clean α-Al$_{2}$O$_{3}$(0001) surface, surface O atom (bonded to 4 Al; 0.1 Å below the adsorbate-free surface's top heavy atom) beside the adsorbed product of the step MoCl5 → MoCl4* + Cl*, adsorbed at an areal density of 0.73/nm² by PBEsol ΔSCF on r2SCAN+rVV10 geometries (remark: its lab check passed, but had no case like this; the product may have lower forms) → oxygen 1s ionisation energy referred to the adsorbate-free surface's vacuum level after calibration against a single measured line 536.59 eV, binding energy offset of the oxygen 1s photoemission peak from the substrate's own peak 1.13 eV
α-cristobalite SiO$_{2}$(101) surface with 4.9 single silanol groups per nm², surface O atom (bonded to Si, and to Si of the adsorbate; 0.3 Å below the adsorbate-free surface's top heavy atom) beside the adsorbed product of the step O-SiMe3* + H2O2 → O-SiMe2(OMe)* + H2O (earlier: SiMe3(NMe2) binds at O-H and loses NMe2 as HNMe2), adsorbed at an areal density of 0.61/nm² by r2SCAN ΔSCF on r2SCAN+rVV10 geometries (remark: its lab check passed, but had no case like this; the product may have lower forms) → oxygen 1s ionisation energy referred to the adsorbate-free surface's vacuum level after calibration against a single measured line 537.67 eV, binding energy offset of the oxygen 1s photoemission peak from the substrate's own peak -0.30 eV, O 1s CLS in the initial-state approximation, relative to the substrate peak -0.23 eV, relaxation contribution to the O 1s chemical shift with respect to the substrate peak -0.07 eV
hydroxylated monoclinic ZrO2(-111), with 2.3 terminal OH, 2.3 bridging OH and 2.3 H2O per nm², surface O atom (bonded to 3 Zr; 2.3 Å below the surface's top heavy atom; one of 6 alike) by HSE06 ΔSCF on r2SCAN+rVV10 geometries (remark: its lab check passed, but had no case like this) → O 1s BE (vs. E$_{vac}$, one-point calibration to experiment) 534.16 eV, binding energy offset of the oxygen 1s photoemission peak from the substrate's own peak -0.35 eV
bare a-InGaZnO$_{4}$ surface, O atom (bonded to C, and to Zn of the surface; accepting an H bond from O) of intact adsorbed hexafluoroacetylacetone (enol), adsorbed at an areal density of 0.86/nm² by PBEsol ΔSCF on r2SCAN+rVV10 geometries (remark: its lab check passed, but had no case like this; one small patch, and a learned potential made the glass; at best metastable, as a reacted form is lower; a bond of the surface opens) → oxygen 1s ionisation energy referred to the adsorbate-free surface's vacuum level after calibration against a single measured line 538.02 eV, binding energy offset of the oxygen 1s photoemission peak from the substrate's own peak 1.93 eV
hydroxylated m-HfO$_{2}$($\bar{1}$11) slab with 2.3 singly coordinated and 2.3 bridge-bonded OH groups per nm² of surface, surface O atom (bonded to 2 Hf, and to Ru of the adsorbate; 0.7 Å below the adsorbate-free surface's top heavy atom) beside the adsorbed product of the step O-H* + RuCp2 → O-Ru(C5H5)* + CpH, adsorbed at an areal density of 0.76/nm² by PBEsol ΔSCF on r2SCAN+rVV10 geometries (remark: its lab check passed, but had no case like this; the product may have lower forms) → oxygen 1s ionisation energy referred to the adsorbate-free surface's vacuum level after calibration against a single measured line 535.04 eV, binding energy offset of the oxygen 1s photoemission peak from the substrate's own peak -0.31 eV
monoclinic HfO2(010) between Mo(110) electrodes, O atom (bonded to 3 Hf at 2.06 to 2.10 Å; 3.5 Å into the monoclinic HfO2(010) from the electrode's outer plane) in a stack by r2SCAN ΔSCF (remark: atoms' shifts narrowly missed their lab check; one small model of the interface; the oxide's binding energies are probably too high) → O 1s BE (vs. E$_{F}$, calibrated to one measured line) 530.99 eV
Mo(110), with half a layer of O in threefold hollows (2×1), O atom (bonded to C, and to Mo of the surface) of intact adsorbed RuCpEt(CO)2, coverage 0.89 per nm² by r2SCAN ΔSCF on r2SCAN+rVV10 geometries (remark: its lab check passed, but had no case like this) → O 1s BE (vs. E$_{F}$, one-point calibration to experiment) 531.44 eV
(2×2) phase of fcc-site O on Ir(111) at 1/4 ML coverage, O atom (bonded to H and C, and to Ir of the surface; donating an H bond to O) of intact adsorbed EtOH, adsorbed at an areal density of 0.98/nm² by PBEsol ΔSCF on r2SCAN+rVV10 geometries → O 1s BE (vs. E$_{F}$, one-point calibration to experiment) 532.74 eV
a-HfO$_{2}$ between two TiN(001) contacts (5.2 extra O/nm²), O atom (bonded to 3 Hf at 2.13 to 2.18 Å and 1 La at 3.04 Å; bonded to the added La; 4.8 Å into the amorphous HfO2 from the electrode's outer plane) at La on Hf's site (2.9 Å into the amorphous HfO2 from the electrode's outer plane) in a stack by r2SCAN ΔSCF (remark: atoms' shifts narrowly missed their lab check; one small model of the interface; the stack has a lower, rebuilt form; includes a wider rearrangement of the stack; atoms move off their sites; the oxide's binding energies are probably too high) → O 1s BE (vs. E$_{F}$, calibrated to one measured line) 530.24 eV
pristine GaAs(110), O atom (in O2; bonded to O, and to As and Ga of the surface) of reacted O3 (split into O2 (on As and Ga) and O (on Ga)), adsorbed at an areal density of 0.74/nm² by r2SCAN ΔSCF on r2SCAN+rVV10 geometries (remark: its lab check passed, but had no case like this; other products may be lower; less sure, as electrons probably drifted into a level that the hole pulls down) → oxygen 1s ionisation energy referred to the adsorbate-free surface's vacuum level after calibration against a single measured line 537.59 eV
HfO2/SiO2 on Si(001), mean line of the regular O atoms inside the amorphous HfO2 in a stack by PBEsol ΔSCF on HSE06 geometries (remark: one small model of the interface; includes this model's interface dipole) → Si-VBM-referenced O 1s binding energy E$_{b}$ with single-line calibration to experiment 531.12 eV
bare (010) surface of NiSi (space group Pnma, b < a and b < c), O atom (in CO; bonded to C) of reacted Ni(CO)4 (split into C3NiO3 (on Ni and Si) and CO (on Ni)), adsorbed at an areal density of 0.89/nm² by RPBE ΔSCF on r2SCAN+rVV10 geometries (remark: its lab check passed, but had no case like this; the thin slab distorts; the surface is metastable, as it has a lower form; other products may be lower) → O 1s BE (vs. E$_{F}$, one-point calibration to experiment) 532.70 eV